Simulation summary

rhombohedral Zr2PtNiSn2 (R3m) was studied in AM05, where its hole effective mass (harmonic mean over directions) equals 0.585 m₀.

AlIn2GaAs4 (P-42m) (+0.8% uniaxial strain along [001]) was studied in DFT-PBEsol, where its strain energy per atom equals 0.294 meV per atom and its tension-positive uniaxial stress equals 0.482 GPa.

tetragonal Ba2TiNbO6 (P4/mmm) was studied in DFT-PBE, where its mass density equals 6.250 g/cm³, its average nearest-neighbor distance equals 2.196 Å, its lattice parameter a equals 4.082 Å, its lattice parameter c equals 8.156 Å and its mean Ba-site bond distance (CN = 12) equals 2.886 Å.

tetragonal BaPbTi2O6 (P4mm) was studied in r2SCAN0, where its calculated minimum direct band gap equals 4.521 eV.

KBeN (Cmce) was studied in vdW-DF2, where its m_e* equals 0.42 m₀.

trigonal Ga4TeSeS2 (P3m1) was studied in PBE+D3(BJ), where its average nearest-neighbor distance equals 2.440 Å, its lattice parameter a equals 3.766 Å, its lattice parameter c equals 15.71 Å and its mean Ga-site bond distance (CN = 4) equals 2.460 Å.

monoclinic Cu3In2GaO6 (C2/m) was studied in DFT-PBEsol, where its m_e* equals 0.49 m₀.

GeSi6C (Pm) (+1% biaxial strain in the (010) plane) was studied in DFT (LDA) (remark: doubtful), where its N(E) within ~0.2 eV of E_F equals 0.099 states/eV per atom.

trigonal W2MoN3 (P3m1) (+2% biaxial strain in the (0001) plane, other dimensions held) was studied in DFT-PBE, where its average nearest-neighbor distance equals 2.012 Å, its shortest Mo–X distance (X in the first shell) equals 2.000 Å and its longest Mo bond length in the first coordination shell equals 2.080 Å.

rhombohedral CuZr (R-3m) was studied in PET-MAD-S 1.6 (machine-learned potential) (remark: doubtful: it relaxed to a cell whose proportions differ from the given one's by over 8%), where its E_form equals 0.18 eV per atom.

Within DFT-PBE, monoclinic Sn3GeSi2N8 (Pm) (remark: doubtful) is found to have a hole effective mass (harmonic mean over directions) of 1.951 m₀.

tetragonal Ca3CrReSe7 (I4mm) was studied in DFT-PBEsol, where its E_form equals -0.80 eV per atom.

rhombohedral Sc2GaAlS6 (R3) (-2% uniaxial strain along [0001]) was studied in PET-OMAD-S+D3(BJ) (machine-learned potential), where its strain energy per atom equals 1.791 meV per atom and its tension-positive uniaxial stress equals -1.526 GPa.

orthorhombic Ti2N2O (Cmc21) was studied in DFT-PBEsol, where its m_e* equals 0.92 m₀.

Within DFT-PBEsol, rhombohedral PbBi2TiO6 (R3) (-1% biaxial strain in the (0001) plane) (remark: doubtful) is found to have a m_e* of 0.99 m₀.

HfSnSe2Te2 (Pm) (+2.4% biaxial strain in the (100) plane) was studied in r2SCAN+rVV10, where its volume per atom equals 30.3 Å^3/atom.

orthorhombic Zn3S2Se (C222) (-2.4% uniaxial strain along [010]) was studied in DFT-PBE, where its longest S bond length in the first coordination shell equals 2.404 Å and its mean transverse strain ε_trans equals 0.674 %.

Within DFT-r2SCAN, tetragonal Rb2HgF4 (I4/mmm) is found to have a volume per atom of 20.7 Å^3/atom.

tetragonal Pb2HfNbO6 (P4/mmm) was studied in SevenNet-l3i5 (machine-learned potential), where its E_form equals -2.23 eV per atom.

trigonal MnFe2Ni9 (P-3m1) (-1.5% uniaxial strain along [11-20]) was studied in PET-OMat-S (machine-learned potential), where its strain energy per atom equals 2.073 meV per atom and its tension-positive uniaxial stress equals -4.093 GPa.

rhombohedral CrTiC2 (R-3m) was studied in DFT-PBE (remark: doubtful), where its N(E) within ~0.2 eV of E_F equals 0.504 states/eV per atom and its mean Fermi speed equals 2.764 10⁵ m/s.

AlInO3 (P63/mmc) was studied in DFT (LDA), where its E_form equals -2.62 eV per atom.

Within DFT (LDA), rhombohedral CdHgSe2 (R3m) is found to have an E_form of -0.37 eV per atom.

rock-salt NaBr (Fm-3m) (+2.4% biaxial strain in the (001) plane) was studied in PBE+D3(BJ), where its calculated E_gap equals 4.13 eV. In experiments on unstrained NaBr (Fm-3m), the band gap is 7.7 eV (single crystal).

Within PBE+U, orthorhombic Mg4Co6O13 (Fmm2) is found to have an E_form of -1.78 eV per atom.

Within PET-OMAD-S (machine-learned potential), tetragonal TaSiGe2 (P-4m2) is found to have a volume per atom of 22.6 Å^3/atom.

Within PET-MAD-S 1.6 (machine-learned potential), monoclinic SnGeO4 (P21/c) (+0.5% biaxial strain in the (001) plane) is found to have a strain energy per atom of 0.590 meV per atom and an average in-plane stress (tensile positive) of 1.763 GPa.

Within DFT-PBE, orthorhombic HfSiO4 (Pmma) is found to have a mass density of 3.242 g/cm³, an average nearest-neighbor distance of 1.728 Å, a lattice parameter a of 5.583 Å, a b-axis lattice constant of 5.935 Å, a lattice parameter c of 8.364 Å and a mean Hf-site bond distance (CN = 4) of 1.933 Å. In experiments on HfSiO4 (hafnon, zircon type, I41/amd), the density is 7 g/cm³.

Within PET-OMat-S (machine-learned potential), hexagonal Ni7Al2Si2 (P-6m2) is found to have an E_form of -0.47 eV per atom.

Ca2TiCrO6 (P4/mmm) was studied in DFT-PBE, where its volume per atom equals 11.3 Å^3/atom.

Within DFT-PBEsol, ThCr2Si2-type BaRh2As2 is found to have a volume per atom of 20.9 Å^3/atom.

tetragonal Ti2Ru3Al3 (P-4m2) (-1.6% biaxial strain in the (100) plane) was studied in DFT-PBE, where its N(E) within ~0.2 eV of E_F equals 0.537 states/eV per atom, its strain energy per atom equals 3.395 meV per atom and its average in-plane stress (tensile positive) equals -2.339 GPa.